First-principles data

Formula  Symmetry  Method  Mass density [g/cc]  Energy relative to competing phases [meV/atom]  Cohesive energy [eV per atom]
Ba3CaS4  Cmmm  r2SCAN+rVV10  3.98  57  5.04